Crystal; Symmetry; Case; Method; Remark; Result
cubic Rh (rhodium); Fm-3m; Ti–Ti solute pair (both atoms on Rh lattice sites), 108-site cell, d_pair = 2.89 Å, site-to-site distance 2.69 Å, 4 host neighbors in common; PBEsol on rescaled r2SCAN geometries; "the same calculation in r2SCAN missed its lab check on indium's pairs in Cu and Ag; the interaction reaches far, so further shells and periodic images may matter"; Eb (positive if bound) -0.372 eV
Al; Fm-3m; Mn-Mn pair (Mn on Al's site), 108-site supercell, 3.96 Å apart, on lattice sites 3.99 Å apart, sharing 4 host neighbours, parallel moments; PBEsol on rescaled r2SCAN geometries; "the same calculation in r2SCAN missed its lab check on indium's pairs in Cu and Ag; may not be converged with the k-mesh"; Eb (positive if bound) 0.024 eV
cubic Mo (molybdenum); Im-3m; interstitial carbon atom paired with a substitutional sulfur atom on the molybdenum site, periodic simulation cell of 108 sites; PBEsol on rescaled r2SCAN geometries; "not checked against measurements; the interaction reaches far, so further shells and periodic images may matter"; E_bind for the most energetically favourable geometry found (positive if bound) 0.971 eV
Ir; Fm-3m; Cl-O pair (both atoms off-center substitutionals on Ir sites), 108-site supercell, 4.36 Å apart, on lattice sites 4.72 Å apart, sharing no host neighbours, Cl beside 3 Ir, O beside 3 Ir; RPBE on rescaled r2SCAN geometries; "the same calculation in r2SCAN missed its lab check on indium's pairs in Cu and Ag; may include binding to the vacancies beside the guests; the interaction reaches far, so further shells and periodic images may matter"; Eb (positive if bound) 0.133 eV
Pb adatom on free-standing 1L 1H-WSe2 with a WSe6 nanopore (one W and all six Se bonded to it absent); -; -; RPBE on r2SCAN+rVV10 geometries; "the same calculation in r2SCAN+rVV10 missed its lab check; the empty opening is metastable"; "E_bind at the most favourable binding site, free-atom reference, positive when bound 5.39 eV; energy of the most strongly bound site measured from the adatom state on the pristine sheet -4.97 eV"
cubic RuAl (ruthenium aluminide); Pm-3m; substitutional-interstitial Ti-N pair (Ti on the Al site), CsCl-type structure, 108-site supercell, separation 4.51 Å, 1 shared host neighbour, N with 2 Al and 4 Ru neighbours; DFT-r2SCAN; not checked against measurements; Eb (positive if bound) -0.004 eV
Ru; P63/mmc; Cl-F pair (both atoms off-center substitutionals on Ru sites), 96-site supercell, 4.37 Å apart, on lattice sites 4.27 Å apart, sharing no host neighbours, Cl beside 3 Ru, F beside 3 Ru; PBEsol on rescaled r2SCAN geometries; "the same calculation in r2SCAN missed its lab check on indium's pairs in Cu and Ag; may include binding to the vacancies beside the guests"; Eb (positive if bound) 0.007 eV
single Ca atom on Se-deficient freestanding monolayer 1H-WSe2, two neighbouring Se atoms removed from the top surface; -; -; HSE06+rVV10 on r2SCAN+rVV10 geometries; the same calculation in r2SCAN+rVV10 missed its lab check; "E_bind at the most favourable binding site, free-atom reference, positive when bound 3.41 eV; energy of the transition state for crossing the sheet, with the free atom as zero 1.80 eV; energy of the most strongly bound site measured from the adatom state on the pristine sheet -2.66 eV; energy change from an adatom on the pristine sheet to the transition state for crossing the sheet 2.55 eV"